Computed values

Calculations on tetragonal HfZr2Au in P4mm with r²SCAN yield an EFG tensor eigenvalue Vzz for Au of -21.0 ×10²¹ V/m² and an EFG asymmetry (Au) of 0.00.